Computed values

[HSEsol] LiThAgAs₂ (space group P3m1, no. 156): theoretical smallest direct band-gap energy Eg,dir = 1.73 eV, bandgap calculated with spin–orbit coupling (SOC) = 1.08 eV, D_calc = 7.58 g/cc, decomposition energy (negative if stable) = -9 meV atom⁻¹
[HSE06 hybrid DFT] KZnCrO4F (space group Pna21): theoretical smallest direct band-gap energy Eg,dir = 3.82 eV
[HSE06 hybrid DFT] ordered Mg₀.₅Hg₀.₅Sb₂ (space group F222, no. 22): theoretical smallest direct band-gap energy Eg,dir = 0.70 eV
[r2SCAN+rVV10] Rb₂SnTe₄ (space group P2₁/c, no. 14): theoretical smallest direct band-gap energy Eg,dir = 1.32 eV
[r2SCAN meta-GGA] ZnBeSi₂N₄ (space group Pc, no. 7): theoretical smallest direct band-gap energy Eg,dir = 5.13 eV
[HSE06 hybrid DFT] CdZnSb2 (space group Pca21): theoretical smallest direct band-gap energy Eg,dir = 0.56 eV
[r2SCAN+rVV10] MgGe₂B₁₂ (space group C2/m, no. 12): theoretical smallest direct band-gap energy Eg,dir = 2.50 eV
[HSE06 hybrid DFT] Tl₂HgS₄ (space group I-42m, no. 121): theoretical smallest direct band-gap energy Eg,dir = 1.05 eV